DFT results

Calculations on a neutral O interstitial in ZrTiMo2Si4 (Pmm2) (32-atom cell) with GGA-PBEsol yield a density of states within about 0.4 eV of the Fermi level of 0.608 states/eV per atom.
With r²SCAN, we obtain for Al substituting for As (site 2 of 2) in Ca8As5S (I-4) (1 in 10) (remark: doubtful: the cells may differ in a second way, such as a distortion that only some of them made, so their differences needn't come from the stated change) a mean distance from the doped site to its 8 nearest neighbours of 3.079 Å.
With HSE, we obtain for a strontium-on-lanthanum substitution in hexagonal YLaO3 (P-6m2, No. 187) (1/6 substitution) (remark: doubtful: it includes the strain energy of another functional's geometry) a substitution energy of 4.36 eV.
Calculations on a hydrogen-on-nitrogen substitution in hexagonal TaN (P-62m, No. 189) (1/18 substitution) with r2SCAN-L yield a density of states within about 0.4 eV of the Fermi level of 0.172 states/eV per atom.